Calculations on a substitutional Mn atom in diamond cubic silicon [Fd-3m] (site fraction 1/54) with GGA-PBE yield a calculated gap between filled and empty levels of 0.000 eV. With HSE, we obtain for a substitutional N impurity at the O site (next to 4 Zn) in Zn2CdO3 [P3m1] (x_N = 16.7%) a calculated gap between filled and empty levels of 0.000 eV. With GGA-PBEsol, we obtain for a substitutional N impurity at the S site (next to 1 S) in Mg3FeS8 [R-3] (x_N = 12.5%) (remark: doubtful: the moment doesn't fit the electron count, so bands are partly filled on this k-mesh) a calculated gap between filled and empty levels of 0.000 eV. Calculations on a substitutional Te impurity at the Br site in In2PBr [Pmn21] (site fraction 1/8) with PBE+D3(BJ) yield a calculated gap between filled and empty levels of 0.000 eV. With GGA-PBE, we obtain for a substitutional P impurity at the S site in stannite copper cadmium tin sulfide [I-42m] (site fraction 1/16) a calculated gap between filled and empty levels of 0.000 eV. Calculations on a substitutional Ga impurity at the Cd site in ZnHgCdTe3 [P3m1] (site fraction 1/4) with GGA-PBE (remark: doubtful: the moment doesn't fit the electron count, so bands are partly filled on this k-mesh) yield a calculated gap between filled and empty levels of 0.000 eV. With HSE, we obtain for a neutral Al-site vacancy (next to 1 Al and 3 Se) in ordered AlSe0.5S0.5 [P-6m2] (32-atom host supercell) a calculated gap between filled and empty levels of 0.000 eV. Calculations on a substitutional Co impurity at the Si site (site 3 of 11) in GeSi11 [P3m1] (site fraction 1/33) with GGA-PBE (remark: doubtful: the moment doesn't fit the electron count, so bands are partly filled on this k-mesh) yield a calculated gap between filled and empty levels of 0.000 eV. Calculations on a neutral H-site vacancy (site 1 of 2) in LiH2N [C2] (32-atom host supercell) with HSE yield a calculated gap between filled and empty levels of 2.692 eV, a net spin moment of the cell of 1 μB and a largest spin moment on one atom of 0.592 μB. Calculations on a neutral Te vacancy (site 2 of 6) in Mo2SeTe3 [P3m1] (36-atom cell) with r2SCAN+rVV10 yield a calculated gap between filled and empty levels of 0.190 eV. With PBE0, we obtain for Sb substituting for Se in Zn3SSeTe [P3m1] (1 in 4) a calculated gap between filled and empty levels of 0.000 eV. Calculations on Mg7Ge7C2N12 [P-1] (close dopant pair) with GGA-PBE yield a calculated gap between filled and empty levels of 0.829 eV. With GFN1-xTB (tight binding), we obtain for a substitutional B impurity at the Si site in ordered Ge0.75Si0.25 [P-4m2] (site fraction 1/8) a calculated gap between filled and empty levels of 0.000 eV. Calculations on a substitutional Sb impurity at the W site in ordered W0.5Mo0.5Se2 [P-6m2] (+2.4% (0001) epitaxial strain, dopant fraction 1/4) with HSE (remark: doubtful: the step to a band edge, which was taken from another method's bands, may not hold here) yield a calculated gap between filled and empty levels of 0.000 eV. With PBEsol0, we obtain for Bi substituting for Te in HgTe [F-43m] (12.5% Bi) (remark: doubtful: the k-mesh, or the interpolation on it, may be too coarse) a calculated gap between filled and empty levels of 0.000 eV, a net spin moment of the cell of 0.500 μB and a largest spin moment on one atom of 0.130 μB. Calculations on a substitutional Bi impurity at the Se site (next to 1 Cd and 3 Hg) in ordered Cd0.5Hg0.5Se [Pmn21] (x_Bi = 25%) with r²SCAN yield a calculated gap between filled and empty levels of 0.000 eV. With r²SCAN, we obtain for a substitutional As impurity at the N site (site 1 of 3) in ordered Ta0.4Nb0.6N [C2] (x_As = 20%) a calculated gap between filled and empty levels of 0.000 eV. With mBJ, we obtain for a substitutional Bi impurity at the Ge site in phenacite-type germanium nitride (site fraction 1/12) a calculated gap between filled and empty levels of 0.339 eV. Calculations on a substitutional C impurity at the N site (site 4 of 8) in GeHf5N8 [Pm] (x_C = 12.5%) with GGA-PBE yield a calculated gap between filled and empty levels of 0.923 eV. With rev-vdW-DF2, we obtain for a neutral Se-site vacancy in ordered W0.5Mo0.5SeTe [P-6m2] ((0001) biaxial strain ε = -0.75% (indexed on the ordered crystal's axes), 24 atoms per cell) a calculated gap between filled and empty levels of 0.017 eV. Calculations on a substitutional P impurity at the S site in ordered HgS0.5Te0.5 [P-4m2] (-0.5% (001) epitaxial strain, dopant fraction 1/8) with optB88-vdW yield a calculated gap between filled and empty levels of 0.000 eV. With GGA-PBE, we obtain for niobium diphosphide [C2/m] a calculated gap between filled and empty levels of 0.000 eV. Calculations on a substitutional Si impurity at the Sb site (site 1 of 6) in Nb5TaSb6 [Cm] (x_Si = 16.7%) with GGA-PBE yield a calculated gap between filled and empty levels of 0.000 eV. Calculations on calcium digermanide [P-3m1] with GGA-PBEsol yield a calculated gap between filled and empty levels of 0.000 eV.